formula & symmetry & case & theory & result \\
\hline
B2 RuGa & Pm$\bar{3}$m, #221 & - & PBEsol & resistivity at 300 K 11 μΩ cm \\
B$_{2}$AsSb & R3m, #160 & at 2 GPa & PBEsol & hole mass (harmonic mean over directions) 0.224 m_e \\
NaMgGe & P4/nmm, #129 & - & r2SCAN & energy of formation -0.2 eV per atom \\
hcp Zn & - & - & WC & density of states within about 0.2 eV of the Fermi level 0.184 states/eV per atom; mean Fermi velocity 14.94 10⁵ m/s \\